Computed values

## tetragonal HfO$_{6}$SnSr$_{2}$ (I4/m, #87)
GGA-PBEsol results
volumetric mass density: 7.051 g/cm³
average nearest-neighbor distance: 2.164 Å
unit-cell parameter a: 5.703 Å
c lattice constant: 8.232 Å

## rhombohedral GaInO$_{3}$ (R$\bar{3}$, #148)
HSE06+D3(BJ) results
theoretical electronic band gap: 3.45 eV
observed: GaInO3 (β-Ga2O3 type, C2/m): band gap = 3.3 eV (approximate)